Computed values

## wurtzite CdSe (P63mc), C on Se's site
DD-RSH-CAM results
C–Se nearest-neighbour bond length for charge +3: 1.73 angstrom
distance of the C atom from the lattice site, charge +3: 0.43 angstrom
C–Se nearest-neighbour bond length for charge +2: 1.83 angstrom
distance of the C atom from the lattice site, charge +2: 2.49 angstrom
C–Cd nearest-neighbour bond length for charge 0: 2.30 angstrom
distance of the C atom from the lattice site, charge 0: 0.04 angstrom

## orthorhombic Sb2Se3 (Pnma, no. 62), carbon dopant on an antimony site, Wyckoff position 4c, coordinated by 5 Se at an average distance of 2.84 Å
DFT-HSE06 results
C–Se nearest-neighbour bond length for charge +1: 1.84 angstrom
distance of the C atom from the lattice site, charge +1: 1.35 angstrom
C–Se nearest-neighbour bond length for charge 0: 1.87 angstrom
distance of the C atom from the lattice site, charge 0: 1.20 angstrom
C–Se nearest-neighbour bond length for charge -1: 1.90 angstrom
distance of the C atom from the lattice site, charge -1: 0.91 angstrom